Computed values

* CoCaAs2O7 (P2_1/c, No. 14): r²SCAN+U energy above hull 11 meV/atom, density 4.16 g/cm³
* FeCsF4 (Pmma, No. 51): hybrid DFT (HSE06) computed band gap 4.88 eV
* PrNi2Si2 (I4/mmm): DFT (r2SCAN) mean Bader basin volume (Pr) 18.6 Å³, mean Bader basin volume (Ni) 14.0 Å³, mean Bader basin volume (Si) 16.3 Å³
* Ta4AlS8 (F-43m, No. 216): DFT (r2SCAN) field gradient Vzz (Al) 0.00 ×10²¹ V/m², field gradient Vzz (Ta) 5.73 ×10²¹ V/m², field gradient's asymmetry (Ta) 0.00, quadrupole coupling size (Ta) 439 MHz, highest NQR line (Ta) 94.0 MHz
* Zn20Fe2Zr (Fd-3m, No. 227): r²SCAN with spin–orbit coupling orbital moments (spins along a, Zr) -0.006 μB, orbital moments (spins along a, Fe) 0.042 μB
* MgMn2RuC (P4/mmm): DFT (r2SCAN) permittivity at 633 nm (ε1) 2.7, permittivity at 633 nm (ε2) 15
* PuMnRbO6 (P312, No. 149): DFT (r2SCAN) energy of formation -2.17 eV/atom
* InZnPbCl5 (C2/c, No. 15): r²SCAN+rVV10 computed least direct gap with spin-orbit coupling 3.09 eV
* CsIBr6 (C2/m, No. 12): r²SCAN+rVV10 shifted to the HSE06 gap refractive index at long wavelengths 2.47, electronic permittivity 6.09, refractive index at 589 nm 3.94, birefringence at long wavelengths 0.631, birefringence at 589 nm 2.591, onset of direct absorption at 1 per μm 1.90 eV
* NaLiNiPO4F (P2_1/c, No. 14): r²SCAN+U shifted to the HSE06 gap onset of direct absorption at 1 per μm 5.95 eV, computed onset above band gap 0.20 eV, onset of direct absorption at 10 per μm 6.56 eV, direct absorption at 589 nm 0.00 per μm, efficiency of an ideal solar cell 0.5 μm thick by direct absorption 0.0 %
* NiNb2Ge (P2_1/m, No. 11): DFT (r2SCAN) mean Bader charge (Nb) 1.06 e, mean Bader charge (Ni) -1.06 e, mean Bader charge (Ge) -1.06 e
* In5RuHf (P4/mmm, No. 123): DFT (r2SCAN) states at the Fermi level 0.42 per eV per atom